Computed values

Compound; Symmetry; System; Functional; Remark; Result; observed
W2Fe3As; P63/mmc; -; PET-OMat-S (machine-learned potential); -; formation energy per atom -0.01 eV/atom; -
diiron silicide; P-62m; under 1.5 GPa pressure; WC; -; "density of states N(E) averaged over approximately E_F ± 0.2 eV 0.771 states/eV per atom; spin polarization near the Fermi level -39.02 %; largest single-site spin moment (m_max) 2.076 μ_B"; -
ScZnBi; I4/mmm; keeping the TiZnBi lattice; r2SCAN-L; -; density of states N(E) averaged over approximately E_F ± 0.2 eV 0.697 states/eV per atom; -
AgIn3; Pmmn; -; DFT (PBEsol); -; density of states N(E) averaged over approximately E_F ± 0.2 eV 0.386 states/eV per atom; -
GeSi3O8; P2/m; -; GLLB-SC; -; calculated lowest direct band-gap energy E_dir 6.371 eV; -
Y3LuSc2O9; P3m1; -; HSE06+BSE; -; refractive index n at 589 nm with electron-hole interaction 2.087; -
SrIrNi; Imma; -; hybrid DFT (HSE06); -; volume per atom 17.8 Å3/atom; -
TaNb3As2P2; C2; +4.5% biaxial strain in the (001) plane, other dimensions held; DFT (PBEsol); -; "density of states N(E) averaged over approximately E_F ± 0.2 eV 0.189 states/eV per atom; E_strain 84.89 meV atom⁻¹; average in-plane stress (tensile positive) 16.77 GPa"; -
NbCu7; Fm-3m; +1.6% biaxial strain in the (001) plane; OFR2; doubtful; "density of states N(E) averaged over approximately E_F ± 0.2 eV 0.560 states/eV per atom; largest single-site spin moment (m_max) 0.925 μ_B"; -
NbCu3; Pm-3m; keeping the NbRu3 lattice; PBEsol+DMFT; -; "largest screened d-shell local moment in the paramagnetic phase 1.111 μ_B; max. d-shell μ_inst 2.096 μ_B; quasiparticle mass enhancement 1.562"; -
K2ZnCl2Br2; I4/mmm; -; hybrid DFT (HSE06); -; calculated lowest direct band-gap energy E_dir 4.219 eV; -
Ta3Cu2Al4; C2/m; -; GAM; doubtful: it includes the strain energy of another functional's geometry; formation energy per atom -0.13 eV/atom; -
CaCo2Pb2; I4/mmm; -; DFT (PBEsol); -; lowest zone-center optical phonon frequency (negative if imaginary) 48.52 cm-1; -
BaSrCd2; R3m; keeping the BaSrZn2 lattice; DFT (PBEsol); -; "elastic stiffness c13 25.37 GPa; elastic stiffness c33 23.57 GPa; elastic stiffness c44 4.46 GPa; Poisson's ratio (Voigt–Reuss–Hill average) 0.441; longitudinal sound velocity v_l (polycrystalline) 2.543 km s⁻¹; transverse acoustic velocity v_T in polycrystalline form 0.826 km s⁻¹"; -
Li4Pb2S5O; Cm; -; hybrid DFT (HSE06); -; "density ρ 4.143 g/cm³; mean NN distance 2.261 Å; lattice parameter a 6.637 Å; cell parameter along the b axis 11.90 Å; unit-cell edge length c 6.631 Å; angle β between the conventional lattice vectors a and c 108.7 degrees"; -
MgCuP; P4/nmm; -; MS2; -; formation energy per atom -0.42 eV/atom; -
KYNb2O6; I-42m; -; vdW-DF-C09; -; density of states N(E) averaged over approximately E_F ± 0.2 eV 0.380 states/eV per atom; -
FrCs2Ag3Sb2; R-3m; -; DFT (r2SCAN); -; "harmonic mean of the directional hole effective masses 0.721 m0; G_VRH 7.30 GPa; polycrystalline Young's modulus (Hill) 19.29 GPa; elastic stiffness c11 27.12 GPa; elastic stiffness c12 11.41 GPa"; -
Fe3CoPd2Ni6; P4mm; +1.5% (110) biaxial strain; hybrid DFT (HSE06); -; net magnetic moment μ 1.46 Bohr magnetons per atom; -
In2AlSb3; I4/mmm; uniaxial strain ∥ [110]: -3%; DFT (r2SCAN); -; mean strain normal to the load axis 0.638 %; -
germanium(IV) sulfide; Pa-3; -; HSE06+D3(BJ); -; calculated bandgap energy 0.00 eV; GeS2 (phase not stated): band gap 3.4 eV
Na2MgH4; I4/mmm; -; DFT (PBEsol); doubtful; m_e* 0.57 m0; -
InNiF3; Pm-3m; -; r2SCAN0; -; calculated bandgap energy 4.29 eV; -
La6Co2Pt; P-31m; keeping the La6Co2Ni lattice; HISS; -; density of states N(E) averaged over approximately E_F ± 0.2 eV 0.686 states/eV per atom; -